MnCoAl2 (space group Fm-3m), no spin; r2SCAN; formation energy per atom: -0.15 eV/atom
indium phosphide (InP); G0W0 from HSE06; smallest direct quasiparticle gap from G0W0 on top of HSE06: 1.52 eV; excess of the smallest direct quasiparticle bandgap over the fundamental one in one-shot GW from HSE06: 0.00 eV [measured: band gap = 1.34 eV (cubic, 293 K)]